DFT-HSE06 gives ordered In₀.₅Ga₀.₅As₀.₅Sb₀.₅ (P4mm, No. 99) ((001)-plane biaxial strain: +1.5%) a theoretical band gap Eg of 0.00 eV.

DFT-r2SCAN predicts that ordered Cd₀.₅Hg₀.₅Se (R3m, No. 160) has a mean atomic volume of 29.2 Å³ per atom.

MACE-MPA-0+D3(BJ) (machine-learned potential) predicts that ordered In₀.₈Al₀.₂N (I-4m2, No. 119) has a mean atomic volume of 14.5 Å³ per atom.

MACE-MPA-0+D3(BJ) (machine-learned potential) gives ordered HgS₀.₈Te₀.₂ (R3m, No. 160) a bulk modulus B0 of 49 GPa.

DFT-PBEsol gives LiNaS (P4₂/mmc, No. 131) a modulus of rigidity (Hill average) of 14.24 GPa, an isotropic Young's modulus in the Voigt–Reuss–Hill (VRH) scheme of 37.62 GPa, a C11 of 63.10 GPa, a C12 of 22.55 GPa and a C13 of 19.64 GPa.

revPBE0 gives Hf2Pt2TlSb (I-42d) (on the lattice of Hf2Pt2AlSb) a theoretical minimum vertical band gap of 1.768 eV.

r2SCAN+rVV10 gives Bi₂Co₂TiV (P-4m2, No. 115) (remark: doubtful) a ΔEf of -0.06 eV per atom.

DFT-r2SCAN gives Mg₂Si₂Sr (I4/mmm, No. 139) a density ρ of 2.833 g/cm³, a nearest-neighbor distance averaged over all atoms of 2.755 Å, a cell parameter a of 4.495 Å, a c-axis length of 11.16 Å and an average distance from the Sr site to its 16 nearest neighbors of 3.494 Å.